Simulation summary

crystal & system & theory & remark & shortest nonbonded distance from adsorbate F to surface Si [Å] & largest change in S-F bond length on adsorption [Å] \\
\hline
Si(100)-(2×1) with one H on each dimer atom and adsorbed SF6 & associative (non-dissociative) adsorption at 0.85 nm⁻² & r2SCAN+rVV10 & at best metastable, as a reacted form is lower in r2SCAN+rVV10 & 3.63 & 0.005 \\